Ga<sub>2</sub>Zn<sub>15</sub>Ba<sub>2</sub> (R-3m)
functional: r2SCAN
lightness (L*): 88
CIELAB a* (+ red, − green): 1
b* coordinate in CIELAB colour space: -2
colour coordinate C* (CIELAB): 2